1. LaSCl [P4/nmm]: HSE calculated band gap 3.75 eV
2. Y2C2I [C2/c]: r²SCAN net magnetic moment 0.00 μB per atom
3. LiBC2 [Cmcm]: r²SCAN density 2.12 g/cm³, energy above competing phases 31 meV/atom, cohesive energy 6.05 eV/atom
4. BaSmO(BO3) [P-6m2]: r²SCAN electronic permittivity 3.48, lowest optical vibration at Γ 96 cm⁻¹, highest vibration at Γ, with the longitudinal shift 1385 cm⁻¹, mean frequency of the polar vibrations 131 cm⁻¹